DFT results

crystal; symmetry; functional; magnetisation [T]; spin polarisation at Fermi level [%]
PtPdNi4; F-43m; r2SCAN; 0.53; -83